DFT results

| Formula | Case | Theory | Remark | Energy of the transition state less that on the clean surface, both relative to the gas [eV] |
|---|---|---|---|---|
| reaction RhCl(PF3)2* + H* → Rh(PF3)2* + HCl* on Rh(111) precovered with 12.7 H per nm² | 1.57 nm² surface supercell | r2SCAN+rVV10//rev-vdW-DF2 | the same calculation in rev-vdW-DF2 missed its lab check on clean surfaces' barriers; the slab's lower magnetic state isn't used; the clean surface's cell may differ in width; the clean surface's value is doubtful | 0.31 |